RPBE on r²SCAN geometries gives B interstitial at the (0001) I2 stacking fault in Ru (space group P63/mmc, #194) (remark: not checked against measurements) a segregation energy (on the lowest site in the fault, negative if bound) of -1.456 eV.